Formula  Space group  Case  Functional  Remark  Result
C12H8O2S  C2/c  -  SCC-DFTB+LJ (tight binding)  -  computed lowest direct bandgap 3.584 eV
CaAuGa6  P4/mmm  under an applied pressure of 10 GPa  GGA-PBEsol  -  N(E) within ~0.2 eV of E_F 0.213 states/eV per atom
Au4Sn2BiSb  P2  -  LDA  doubtful: it includes the strain energy of another functional's geometry  E_form 0.06 eV/atom
NiCu6Al7  P2/m  -  LDA  doubtful  N(E) within ~0.4 eV of E_F 0.244 states/eV per atom